Calculated properties

Al$_{2}$PSb [R3m], -3% [0001] uniaxial strain, lateral dimensions fixed by WC -> average electron effective mass 0.16 m_e
In2GaP3 [Imm2], -1.6% uniaxial strain along [010] by PBEsol+D3 -> average electron effective mass 0.08 m_e
MoSe$_{2}$, nanosheet by GFN1-xTB (tight binding) -> average electron effective mass 0.59 m_e
AlBNP [P-6m2], fixed GaBNP cell by optB86b-vdW -> average electron effective mass 0.23 m_e